DFT results

- Tl4Ta2S11 in P-1: MS2 computed band-gap energy 1.66 eV
- EuZnGeS4 in Fddd, r2SCAN-optimized structure: HISS computed band-gap energy 1.27 eV [experiment: EuZnGeS4 (orthorhombic, Fdd2): band gap = 2.26 eV (single crystal)]
- HgIn2Te4 in I-42m, lattice parameters and atomic positions from r2SCAN+rVV10: DD-RSH-CAM with spin-orbit coupling computed band-gap energy 1.07 eV [experiment: band gap = 0.9 eV (defect stannite, single crystal, 300 K, direct, E perpendicular to c, electroreflectance)]
- Eu3Sb4S9 in Pnma, r2SCAN-optimized structure: HSE06 hybrid DFT computed band-gap energy 0.49 eV
- YLF in I41/a, r2SCAN-optimized structure: r2SCAN's gap plus its shift to 300 K, by r2SCAN's harmonic phonons, and in part a learned potential's expansion of a structure that it relaxed and DFT didn't computed band-gap energy 7.30 eV [experiment: band gap = 10.3 eV (scheelite, single crystal)]
- Mn2Mo3O8 in P63mc: vdW-DF-cx computed band-gap energy 0.56 eV
- 1T-vanadium diselenide in P-3m1: HSE06+D3 computed band-gap energy 0.00 eV
- 1T-HfTe2 in P-3m1: HSE06+D3 computed band-gap energy 0.00 eV
- alpha-tellurium dioxide in P41212: HSE06 hybrid DFT computed band-gap energy 4.14 eV [experiment: optical gap = 3.75 eV (α)]
- diamond cubic Si in Fd-3m, on the r2SCAN structure: B3LYP computed band-gap energy 1.78 eV [experiment: band gap = 1.17 eV (diamond)]
- zinc tungstate in P2/c, r2SCAN-optimized structure: G₀W₀@r2SCAN computed band-gap energy 4.58 eV
- palladium iodate in Pbca: DFT (PBE) computed band-gap energy 1.21 eV
- Ba2GdInTe5 in Cmc21: HSE06, corrected for spin-orbit coupling computed band-gap energy 1.17 eV
- wolframite indium niobate: HSE06+D3 computed band-gap energy 4.96 eV
- potassium nonahydridorhenate in P-62m: revPBE computed band-gap energy 5.31 eV
- copper iron selenide in P-42m, r2SCAN-optimized structure: HSE06 hybrid DFT computed band-gap energy 1.55 eV